crystal, system, method, remark, result
reduced-density amorphous InGaZnO4 (ρ = 4.75 g cm⁻³), "O atom (bonded to 2 Ga and 2 Zn at 1.91 to 2.10 Å), quenched, defect-free, sample ID 5", r2SCAN meta-GGA, such values missed their lab check; a learned potential made the glass, ¹⁷O quadrupole coupling constant (C_Q) -2.98 MHz; electric field gradient asymmetry parameter 0.83
3C-SiC crystal (F-43m) with 1.5×10²¹ bismuth atoms per cubic centimeter incorporated on 3.12% of its carbon sites, "periodic charge-neutral doping, pristine r2SCAN lattice constants, SOC not included", LAK on r²SCAN geometries, not checked against measurements, "doping-induced shift of the lowest level of the split conduction band edge -0.821 eV; spectral weight of the lowest level of the split conduction band edge 31 %; doping-induced shift of the second-lowest level of the split conduction band edge 0.107 eV; spectral weight (split conduction band edge, 2nd-lowest level) 65 %"
gaseous W(NtBu)(NMe2)2, name: (tert-butylimido)bis(dimethylamido)tungsten, ωB97M-V//ωB97X-D3(BJ), -, W 5d character of the vertically ionized orbital 67 %; W 6s character of the vertically ionized orbital 30 %; RMS radius of the orbital vacated by vertical ionization 1.5 Å
Al(N(CH3)2)2(EtCp) adsorbed on Al/Ir-terminated IrAl(110), -, optB88-vdW//rev-vdW-DF2, the same calculation in rev-vdW-DF2 missed its lab check, "Ead (negative = bound) -3.36 eV; formation energy referenced to solid Al and gas-phase CH4, NH3 and H2 6.63 eV"